DFT results

Compound, Space group, Case, Method, Calculated smallest direct gap [eV]
trigonal Mg2CdZn3O6, #156, +0.8% equibiaxial strain in (10-10), HSE06, 2.894